Calculations on XeNO₃F in P2₁/c with r2SCAN with spin–orbit coupling yield a r²SCAN bandgap including SOC of 3.16 eV. Calculations on Ca₂RhPtN in P4/mmm with r²SCAN yield a bandwidth of hyperbolic dispersion of 0.00 eV and a mean imaginary part of the interband dielectric function from 800 to 2500 nm of 29. With r2SCAN+rVV10 shifted to the HSE06 gap, we obtain for Ag2CuBr3 in P3m1 a n(E ⊥ c) at 589 nm of 2.18 and a RI at 589 nm (along c) of 2.38. With r2SCAN shifted to the HSE06 gap, we obtain for K₂In₃ in I4/mmm a n(E ⊥ c) at 589 nm of 4.09 and a RI at 589 nm (along c) of 3.75. With r²SCAN, we obtain for Y4TeSe2S in P2/m a stiffness coefficient c44 of 59.9 GPa, a stiffness coefficient c55 of 57.2 GPa, a stiffness coefficient c66 of 36.7 GPa, a stiffness coefficient c15 of -26.2 GPa, a stiffness coefficient c25 of 27.0 GPa and a stiffness coefficient c35 of 1.3 GPa. Calculations on Ba6PdPtIn in P312 with r²SCAN yield an interband ε2 at 0.5 eV of 46, an interband ε2 at 0.75 eV of 36, an interband ε2 at 1 eV of 19, an interband ε2 at 1.25 eV of 18, an interband ε2 at 1.5 eV of 15 and an interband ε2 at 2 eV of 8.5. With r²SCAN, we obtain for AgIn₅Ga₄ in P4/mmm an Ag 4d orbital occupancy per atom of 9.8, a centroid of the occupied Ag 4d PDOS (EF = 0) of -5.21 eV, an In 5s orbital occupancy per atom of 1.2, a centroid of the occupied In 5s PDOS (EF = 0) of -4.84 eV, an In 5p orbital occupancy per atom of 1.8 and a centroid of the occupied In 5p PDOS (EF = 0) of -3.99 eV. Calculations on YVRh2Sb2 in Pmn21 with r²SCAN yield a volume per atom of 20.5 Å3/atom.